Computed values

Compound & Space group & Method & Remark & Result \\
\hline
Ga$_4$BAs$_5$ & I$\bar{4}$m2 & HSE06 & without LO-TO splitting & highest zone-center phonon frequency 588 cm⁻¹ \\
KC$_2$N$_2$I & C2/m & r2SCAN & - & mean electronic relative permittivity 2.527; long-wavelength refractive index (mean over directions) 1.590 \\
MgIrCuAl & F$\bar{4}$3m & WC & - & density of states within about 0.2 eV of the Fermi level 0.348 states/eV per atom; mean Fermi velocity 8.194 10⁵ m/s \\
In7AlP8 & F-43m & LDA & - & volume 24 Å³ per atom \\
La2O2Te & P-3m1 & r2SCAN & - & formation energy -3.2 eV per atom \\
V3WGa2C2 & P3m1 & PBEsol & - & volume 12 Å³ per atom \\
W$_2$TiS$_5$Te & Cm & r2SCAN+D3(BJ) & doubtful: the gap is so narrow that the bands may be inverted & hole mass (harmonic mean over directions) 1.178 m_e \\
TiNbMoN$_3$ & Cm & r2SCAN & - & formation energy -1.3 eV per atom \\